{"compound": "α-cristobalite SiO2(101) with 2.4 OSiMe3 and 2.4 OH per nm²", "system": "Si atom (in a molecule with no bond to the surface; bonded to 3 O and C) of intact adsorbed Si(nPr)(OMe)3, coverage 0.61 per nm²", "method": "r²SCAN on r²SCAN+rVV10 geometries", "remark": "one of several forms of this termination", "Si Bader charge (ground state) [e]": 3.09, "Q_Bader of Si (final state, incl. core-hole charge) [e]": 2.92, "increase in the adsorbate's Bader electron population with the core hole (an overestimate of the charge transfer)": 0.07}